{"formula": "amorphous SiO2 with 4.1 OH/nm²", "case": "reaction [C2H3O2]* + CoCp(CO)2 → [C2H3O2]Co(C5H5)(CO)* + CO (CoCp(CO)2 = dicarbonyl(cyclopentadienyl)cobalt) at a full inhibitor layer of acetic acid (bound by AcOH + OH* → C2H3O2* + H2O; 3.4 per nm²), less one molecule per cell,, cell footprint 1.45 nm²", "xc": "optB88-vdW//r2SCAN+rVV10", "remark": "not checked against measurements; a structure isn't fully relaxed; one patch of a glass that a learned potential made; the slab has a lower form", "reaction energy (from the separated reactants to the separated products) [eV]": 1.00}
{"formula": "amorphous HfO2 with 6.7 OH/nm²", "case": "reaction [C6H6N]* + ZrCl4 → Cl* + [C6H6N]ZrCl3 at a full inhibitor layer of aniline (bound by aniline + OH* → C6H6N* + H2O; 4.2 per nm²), less one molecule per cell,, cell footprint 1.19 nm²", "xc": "ωB97M-V//r2SCAN+rVV10", "remark": "not checked against measurements; in the adsorbed product the ligand only bridges to the surface; one patch of a glass that a learned potential made", "reaction energy (from the separated reactants to the adsorbed products) [eV]": -1.02}
{"formula": "bare TiN(100)", "case": "reaction [C4H10Si]H* + Ru(EtCp)2 → [C4H10Si]Ru(EtCp)* + EtCpH (Ru(EtCp)2 = bis(ethylcyclopentadienyl)ruthenium) at a full inhibitor layer of butylsilane (bound by SiH3(nBu) → SiC4H11* + ½ H2; 5.6 per nm²), less one molecule per cell,, 1.78 nm² cell", "xc": "r2SCAN+rVV10", "remark": "not checked against measurements; from a constrained structure, not a true saddle; other bonds change too", "transition-state energy (relative to the separated reactants) [eV]": 5.14, "activation barrier (from the adsorbed state) [eV]": 5.77}
{"formula": "hydroxylated wurtzite ZnO(0001), with 5.6 bridging OH per nm²", "case": "MoO2Cl2 adsorbed on a full inhibitor layer of aniline (bound by aniline + OH* → C6H6N* + H2O; 4.9 per nm²), 1.44 nm² cell, gas at 10 Pa", "xc": "transition-state theory on optB88-vdW//r2SCAN+rVV10", "remark": "not checked against measurements; the polar slab has an unscreened field; with estimated vibrations", "log10 of the equilibrium fractional coverage by the intact molecule, ignoring reactions (400 °C)": -10.0}
{"formula": "bare amorphous Al2O3", "case": "tricarbonyl(trimethylenemethane)ruthenium adsorbed on a full inhibitor layer of aniline (bound by aniline → C6H6N* + H*; 2.7 per nm²), 1.11 nm² cell, gas at 10 Pa", "xc": "transition-state theory on HSE06-D3(BJ)//r2SCAN+rVV10", "remark": "not checked against measurements; one patch of a glass that a learned potential made; with estimated vibrations", "log10 of the equilibrium fractional coverage by the intact molecule, ignoring reactions (250 °C)": -4.1}
{"formula": "hydroxylated rutile SnO2(110), with 4.7 terminal OH and 4.7 bridging OH per nm²", "case": "Mo(CO)6 adsorbed, 1.29 nm² cell", "xc": "ωB97M-V//r2SCAN+rVV10", "remark": "not checked against measurements; sensitive to the slab's thickness", "molecular adsorption energy (negative if bound) [eV]": -0.46}
{"formula": "wz-CoO(0001) with 5.7 bridging OH nm⁻², as a model of the native oxide on cobalt", "case": "reaction Ru(tmm)(CO)3 → Ru(tmm)(CO)2* + CO (Ru(tmm)(CO)3 = tricarbonyl(trimethylenemethane)ruthenium) at a full inhibitor layer of butanethiol (bound by BuSH + OH* → C4H9S* + H2O; 5.7 per nm²), 1.40 nm² surface unit cell, gas-phase pressure of 10 Pa", "xc": "transition-state theory on r2SCAN+rVV10", "remark": "not checked against measurements; a structure isn't fully relaxed; from a constrained structure, not a true saddle; with estimated vibrations", "log10 of the prefactor of the reaction from the adsorbed state in s⁻¹ (250 °C)": 13.0, "log10 of the rate constant of the reaction from the adsorbed state in s⁻¹ (250 °C)": -62.0}
{"formula": "clean Cu(100)", "case": "reaction Hf(NMe2)4 → Hf(NMe2)3* + NMe2* (Hf(NMe2)4 = tetrakis(dimethylamido)hafnium) at a full inhibitor layer of aniline (bound by aniline → C6H6N* + ½ H2; 3.9 per nm²), 1.01 nm² surface unit cell, gas-phase pressure of 10 Pa", "xc": "transition-state theory on rev-vdW-DF2//r2SCAN+rVV10", "remark": "not checked against measurements; a higher saddle may lie on the way; a lower path may exist; an unconfirmed saddle; the inhibitors move aside, over an unknown barrier; with estimated vibrations", "log10 of the rate constant of the reaction from the adsorbed state in s⁻¹ (250 °C)": -19.3}